Calculated properties

Hf3Zr2Sn [Pmm2], Sc substituting for Zr (site 3 of 3), 1 in 8 by SevenNet-l3i5 (machine-learned potential) -> ΔE_sub -0.02 eV
MgS2SeZn2 [P3m1], P substituting for Se (P_Se), at a (0001) biaxial strain of +1.5% (ordered structure's axes), site fraction 1/4 by PW91 (remark: doubtful: it includes the strain energy of another functional's geometry) -> ΔE_sub 1.98 eV
Se2Te2WZr [P3m1], Ga substituting for Zr (Ga_Zr), 1/4 substitution by rev-vdW-DF2 -> ΔE_sub 1.91 eV
Al4As3Sb [P-43m], Sn substituting for Sb (Sn_Sb), 1/4 substitution by r2SCAN+D3(BJ) (remark: doubtful: it includes the strain energy of another functional's geometry) -> ΔE_sub 1.81 eV
MgY2C2 [P-6m2], Ag substituting for Mg, 1 in 7 by GGA-PBEsol -> ΔE_sub 1.12 eV
As2GaIn2P [Imm2], Cd substituting for In (Cd_In) (next to 4 As), 1/10 substitution by MACE-MPA-0 (machine-learned potential) -> ΔE_sub 0.28 eV
K2SbNbO6 [Pmm2], Na substituting for K, 1 in 8 by r2SCAN+D3(BJ)-ATM+SOC (remark: doubtful: it includes the strain energy of another functional's geometry) -> ΔE_sub 0.31 eV
Si2CGe [P3m1], P substituting for C (site 3 of 4), 1 in 12 by GGA-PBE -> ΔE_sub -0.57 eV
MgZnO2 [P3m1], In substituting for Zn, 1 in 9 by r²SCAN -> ΔE_sub 1.43 eV
GeSi4Sn3 [P2], As substituting for Sn (As_Sn) (next to 2 Si and 2 Sn), 1/12 substitution by PET-OMat-S (machine-learned potential) -> ΔE_sub -0.23 eV
α-Si3N4 [P31c], S substituting for N (site 2 of 4), 1 in 16 by GGA-PBE (remark: doubtful) -> ΔE_sub 5.73 eV
LiNaNb2O6 [R3], Mg substituting for Li (Mg_Li), 1/4 substitution by GGA-PBEsol (remark: doubtful: it includes the strain energy of another functional's geometry) -> ΔE_sub -0.34 eV
rock-salt silver monochloride, Ni substituting for Ag (Ni_Ag), 1/16 substitution by SevenNet-0 (machine-learned potential) -> ΔE_sub 0.53 eV
rock-salt HfN [Fm-3m], S substituting for N, 1 in 27 by r²SCAN (remark: doubtful) -> ΔE_sub 3.04 eV
AlAs2In [R3m], Pb substituting for In (Pb_In), biaxially strained by -1.2% in the (0001) plane ({111} in cubic notation), substituted fraction 1/7 by PET-OMAD-S (machine-learned potential) -> ΔE_sub 1.10 eV
As2In2Sr [P63/mmc], P substituting for As (P_As), 1/12 substitution by MACE-MPA-0 (machine-learned potential) -> ΔE_sub 0.04 eV